compound  space group  system  theory  remark  result
W(CO)6 adsorbed on bare rutile SnO2(110)  -  coverage 0.78 per nm², intact  r2SCAN+rVV10  not checked against measurements; depends on the slab's thickness  adsorption energy (negative if bound) -1.16 eV
pyridine adsorbed on bare 4H-SiC(11-20)  -  coverage 0.93 per nm², intact  r2SCAN+rVV10  -  deformation energy of the surface 1.68 eV; deformation energy of the adsorbate 5.94 eV; interaction energy of the deformed adsorbate and surface -11.35 eV; nonlocal dispersion term of the adsorption energy -0.53 eV
the second intermediate in the aqueous cleavage of the Si-O bond of Si(CH3)F2-OSiH3 (a cluster model of a low-k organosilicate) by acid hydrolysis with H3O⁺  -  3 further explicit waters, etchant at 1 mol/L, associative path; at this point: adduct  B3LYP-D4/C-PCM  -  Si-O distance (bond to the leaving group) 1.991 Å
aqueous cleavage of the Si-O bond of Si(OH)3-OPO(OH)2 (a cluster model of phosphosilicate glass) by OH⁻ with N(CH3)4⁺  -  associative route in 1 M pre-associated etchant with 3 extra explicit solvent waters  ωB97M-V/SMD//B3LYP-D4  this method missed its lab check  gas-phase electronic part of the Gibbs energy barrier at 25 °C 72.8 kJ/mol; continuum solvation part of the Gibbs energy barrier at 25 °C -16.0 kJ/mol; zero-point part of the Gibbs energy barrier at 25 °C -7.2 kJ/mol; thermal enthalpy part of the Gibbs energy barrier at 25 °C -2.4 kJ/mol; entropic (-TΔS) part of the Gibbs energy barrier at 25 °C 3.7 kJ/mol
baddeleyite (zirconium dioxide)  -  yttrium at the zirconium position, net magnetization 2 μB (q = +1), 1 μB (q = 0), metastable geometry for q = +1  HSE06 hybrid DFT  the same atoms are lower as another defect; the host also self-traps holes; such energies were too low in their lab check  vertical photoionization energy (hole release from charge +1) 1.47 eV
β-Si<sub>3</sub>N<sub>4</sub>(0001) surface with 6.0 NH<sub>2</sub> groups and 6.0 NH groups per nm²  -  etch step (*N)2(*NH)Si(SH) + HF(g) + H2O(g) → (*N)2SiF(SH) + *NH2 + H2O(g) (HF breaking the Si-N back bond (to *NH), with H2O as the proton's relay), in-plane cell area of 1.50 nm²  transition-state theory on HSE06-D3(BJ)//r2SCAN+rVV10  r2SCAN+rVV10 missed its lab check on barriers; a higher saddle may lie on the way; a proton is already shared or passed in the adsorbed state; the path runs on past a lower adduct; the products lie above the transition state  log10 of the rate constant of crossing the barrier in s⁻¹ (from the adsorbed state, 25 °C) -25.8; log10 of the rate constant of crossing the barrier in s⁻¹ (from the adsorbed state, 250 °C) -9.3; log10 of the rate constant of crossing the barrier in s⁻¹ (from the adsorbed state, 600 °C) -0.6
Ge4SeS3  P-1  Si on Se's site, an ordered alloy  HSE06 hybrid DFT  a further charge may be stable; a charge may not be stable  highest stable charge 4 e
bare Cu(111)  -  surface Cu atom (bonded to 9 Cu, and to Si of the adsorbate; level with the adsorbate-free surface's top heavy atom; one of 2 alike) beside the adsorbed product of the step SiH2Cl* → SiH2* + Cl* (earlier: SiH2Cl2 dissociates at its bond to Cl), coverage 1.14 per nm²  PBEsol ΔSCF on r2SCAN+rVV10 geometries  its lab check passed, but had no case like this; the product may have lower forms  core-level Cu 2p3/2 binding energy (from the Fermi level, calibrated to one measured line) 932.99 eV; core-level Cu 2p3/2 binding-energy shift (relative to the substrate's own line) 0.18 eV
amorphous Ga-Zn-O with Ga:Zn = 2:1  -  Ga atom (neighbours O at 1.86, 1.87, 1.89 and 2.18 Å; H at 1.72 Å; nearest metal Ga at 2.87 Å; 1.72 Å from the defect) at an O vacancy holding one H (charge -1; as H on metal; the missing O was bonded to 2 Ga and 1 Zn; nearest metals Ga at 1.8 Å, Ga at 1.9 Å, Ga at 3.1 Å, Ga at 3.1 Å and Zn at 3.3 Å)  HSE06 on r2SCAN geometries  such values missed their lab check; a learned potential made the glass; metals trap two of the electrons  quadrupole coupling C_Q of ⁷¹Ga 14.4 MHz; field-gradient asymmetry η 0.24
Sn substituted at the W position in non-crystalline W<sub>39</sub>Si<sub>23</sub>N<sub>38</sub>  -  avg. over sites  PBEsol on r2SCAN geometries  not checked against measurements; a learned potential made the glass; some hops end in hardly any well; sites were chosen for an easy hop of the host's atom  barrier to hop into a neighbouring W vacancy 1.32 eV
alpha-quartz SiO2  P3221  Ge on Si's site next to interstitial Na, net spin 1 μB at charge 0 and 0 μB at charge -1, in a metastable form at charge -1  HSE06 hybrid DFT  one charge is never the lowest (negative U); such values missed their lab check  relaxation energy (charge 0, from the geometry of charge -1) 1.83 eV; Huang Rhys factor (charge 0, from the geometry of charge -1) 43; effective phonon energy (charge 0, along the 0/-1 configuration coordinate) 38 meV; relaxation energy (charge -1, from the geometry of charge 0) 1.82 eV; Huang Rhys factor (charge -1, from the geometry of charge 0) 47; effective phonon energy (charge -1, along the 0/-1 configuration coordinate) 33 meV
bare monoclinic HfO2(-111)  -  O atom (bonded to C, and to Hf of the surface; O-C 1.29 Å, O-surface Hf 2.13 Å) of intact adsorbed CoCp(CO)2, coverage 0.76 per nm²  r2SCAN on r2SCAN+rVV10 geometries  -  Bader charge of O (ground state) -1.23 e; Bader charge of O (with the core hole, counting its charge) -0.74 e; adsorbate's gain of Bader electrons with the core hole (which overstates the charge transfer) 0.29
H interstitial near the amorphous Al<sub>2</sub>O<sub>3</sub>/monolayer MoS<sub>2</sub> interface  -  d = 5.7 Å from interface 2 into a-Al<sub>2</sub>O<sub>3</sub>, bonding: 1 O (q = +1), 2 Al (q = -1)  HISS  one site in one model; one charge is only metastable; its depth differs with its charge; the same calculation in HSE06 missed its lab check  transition level above valence band of monolayer MoS2 (+1/0) 4.83 eV; transition level above valence band of monolayer MoS2 (+1/-1) 2.64 eV
sapphire (aluminum oxide)  -  interstitial ruthenium atom, charge +3, spin 1/2, about C1 symmetry, nucleus: Al with 6 O at 1.85 to 1.92 Å and 1 Ru at 2.26 Å, part of the defect, 2.26 Å from the atom with the most spin  HSE06 hybrid DFT  -  quadrupole coupling eQVzz/h of ²⁷Al -4.51 MHz; field-gradient asymmetry η 0.02; net spin on the atom (in its Voronoi cell) -0.002 electrons; net s spin on the atom (in its PAW sphere) -0.001 electrons; net p spin on the atom (in its PAW sphere) -0.001 electrons; net d spin on the atom (in its PAW sphere) -0.001 electrons
Mo(110), with half a layer of O in threefold hollows (2×1)  -  C atom (in C13H17HfO; bonded to H, 2 C and Hf; one of 8 alike) of reacted Hf(MeCp)2Me(OMe) (split into C13H17HfO (on Mo and O) and CH3 (on Mo)), coverage 0.55 per nm²  r2SCAN+rVV10  other products may be lower  bond length C-H 1.08 Å; shortest bond length C-C 1.41 Å; longest bond length C-C 1.42 Å; bond length C-Hf 2.49 Å; height above the adsorbate-free surface's top heavy atom 2.3 Å
a-InGaZnO<sub>4</sub> slab with a surface OH concentration of 6.9 per nm²  -  reaction O-H* + Zr(NMe2)4 → O-Zr(NMe2)3* + HNMe2 (first ligand exchange), simulation cell of area 1.16 nm²  r2SCAN+rVV10  this method missed its lab check on barriers; no saddle was found; one patch of a glass that a learned potential made; the barrier from the intact adsorbed state is unknown  activation barrier (from the start of the path) 0.00 eV